Li2WOF5 [Cm] by MVS => calculated energy gap 0.00 eV
In3AlGaSb5 [Cm] by PET-MAD-S 1.6+D3(BJ) (machine-learned potential) => formation enthalpy -0.20 eV/atom
KBaSb [P63/mmc] by HSE => calculated direct band gap 0.984 eV
NbVInC [P-3m1] by r2SCAN+D3(BJ) => formation enthalpy -0.49 eV/atom
ordered InAs0.6Sb0.4 [R3m] by PET-MAD-S 1.6+D3(BJ) (machine-learned potential) => bulk modulus B0 51 GPa
K4ICl7 [P1] by HSE => calculated energy gap 2.88 eV
Ca2RuNiGe2 [P-4m2] by HISS => calculated energy gap 0.00 eV
ordered HgS0.25Te0.75 [P3m1] by PET-MAD-S 1.6 (machine-learned potential) (remark: without LO-TO splitting) => highest Γ-point phonon frequency 236 cm⁻¹
ZrNb3C4 [Pmmm] by PET-OMat-S (machine-learned potential) => arithmetic mean of the Voigt and Reuss shear moduli 159.3 GPa, VRH-averaged elastic modulus E 398.3 GPa, Voigt-Reuss-Hill Poisson ratio ν_VRH 0.250, vL (polycrystal) 8.063 km/s, polycrystalline transverse sound velocity 4.654 km/s, θD from elastic constants 675.8 K
NbVAu2Al2 [C2/m] by LDA => density of states within about 0.4 eV of the Fermi energy 0.827 states/eV per atom, near-EF spin polarization 15.13 %, maximum atom-resolved spin moment 1.432 μB
delafossite PdCoO2, +1.2% shear strain between [11-20] and [0001] by r²SCAN => electron-phonon mass enhancement parameter λ 0.061, mean free path of electrons at room temperature 49.26 nm
ScFe [Pm-3m] by r2SCAN+rVV10 => volume per atom 16.8 Å³/atom
In2PTe [P4/mmm] by TM => volume per atom 24.6 Å³/atom
BaMgPd2Cd2 [P-3m1] by LDA => calculated energy gap 0.00 eV
Mg2HgZnSe4 [P-4m2] by PET-MAD-S 1.6 (machine-learned potential) => formation enthalpy -1.00 eV/atom
InGa3P3As [R3m], -1.5% biaxial strain in the (0001) plane by GFN1-xTB (tight binding) => volume per atom 22.9 Å³/atom
BaBi2O4 [C2/m], -1.2% biaxial strain in the (100) plane by PBEsol+D3(BJ) => calculated direct band gap 2.661 eV
SrRuTeO6 [P312], -2.4% uniaxial strain along [0001], other dimensions held by r²SCAN => magnetic moment per atom 0.22 Bohr magnetons per atom
CaSnO2 [Pmmn] by BEEF-vdW => volume per atom 20.2 Å³/atom
NaCd2InBr6 [R3] by MACE-MPA-0 (machine-learned potential) => C44 6.02 GPa, maximum zone-centre phonon frequency ω_max of the modelled cell 155.2 cm⁻¹, Voigt-Reuss-Hill Poisson ratio ν_VRH 0.376, vL (polycrystal) 2.616 km/s, polycrystalline transverse sound velocity 1.167 km/s, θD from elastic constants 123.1 K
orthorhombic indium orthovanadate, -0.75% biaxial strain in the (100) plane by TASK => calculated energy gap 4.02 eV
BeHg3Te2S2 [Cmm2] by r²SCAN => maximum zone-centre phonon frequency ω_max of the modelled cell 545.8 cm⁻¹
RuSF [P3m1] by GGA-PBEsol => magnetic moment per atom 0.14 Bohr magnetons per atom
InAl3AsSb3 [Cm] by M06 => calculated energy gap 1.44 eV